At the DFT (r2SCAN) level, Ta-doped Σ3 (112)[1-10] symmetric tilt grain boundary of fcc Rh (solute on the Rh site 3.6 Å away from the interface plane, boundary area of 0.71 nm² per solute atom) (remark: this method missed its lab check) shows a solute binding energy relative to a substitutional site in bulk Rh, negative if bound of 0.10 eV.

According to DFT (PBEsol), Mo at the Rh(111)/β-Si3N4(0001) coincidence interface (solute coverage 1 atom per 1.56 nm², 25:3 coincidence cell, 30° rotation, Si3N4 strained 2% and 2%) (remark: not checked against measurements; an idealized interface, with no sites tried inside the Si3N4) has an energy change on moving the solute from a substitutional site in bulk Rh to the most stable segregation site of -0.23 eV.